* B-Ta2O5, hydrogen incorporated on the oxygen sublattice, site 8f (2 × Ta, mean bond length 1.92 Å): r2SCAN hydrogen Bader net charge at a total defect charge of +1 -0.55 e
* B-Nb2O5 (space group C2/c), H on O's site, on the 8f site with 2 Nb neighbours at a mean 1.94 Å: r2SCAN hydrogen Bader net charge at a total defect charge of +1 -0.51 e
* interstitial H in a stack of monoclinic HfO2(010) between W(110) electrodes with 5.6 more O per nm², embedded 3.3 Å in the electrode at interface 1, 9.4×10¹³ cm⁻²: HSE06 (remark: one site in one model) Bader partial charge of H -0.58 e
* HfZrO4 (space group P21), interstitial H, an ordered alloy: r2SCAN (remark: this charge state isn't settled) hydrogen Bader net charge at a total defect charge of -3 -0.57 e
* monoclinic Al7ScN8 (space group Cm, No. 8), hydrogen incorporated on the nitrogen sublattice, ordered alloy, site 4b, coordination 3 Al + 1 Sc, mean host bond length 1.91 Å: r2SCAN hydrogen Bader net charge at a total defect charge of +2 -0.84 e, hydrogen Bader net charge at a total defect charge of +1 -0.89 e, hydrogen Bader net charge at a total defect charge of 0 -0.90 e, hydrogen Bader net charge at a total defect charge of -1 -0.99 e, hydrogen Bader net charge at a total defect charge of -2 -0.91 e
* tetragonal TiBaO3, hydrogen incorporated on the oxygen sublattice, Wyckoff 1b site, 2-fold coordinated by Ti, mean neighbour distance 2.05 Å: r2SCAN (remark: the perfect host is probably unstable at 0 K) hydrogen Bader net charge at a total defect charge of +1 -0.65 e
* α-Si3N4 (space group P31c, No. 159), hydrogen incorporated on the nitrogen sublattice, Wyckoff 2a site, 3-fold coordinated by Si, mean neighbour distance 1.73 Å: r2SCAN hydrogen Bader net charge at a total defect charge of +2 -0.67 e, hydrogen Bader net charge at a total defect charge of 0 -0.78 e, hydrogen Bader net charge at a total defect charge of -1 -0.82 e, hydrogen Bader net charge at a total defect charge of -2 -0.77 e, hydrogen Bader net charge at a total defect charge of -4 -0.76 e